DFT results

At the r²SCAN+U+rVV10 level, monoclinic zinc tungstate shows a shear modulus G of 61 GPa and a modulus of elasticity of 165 GPa.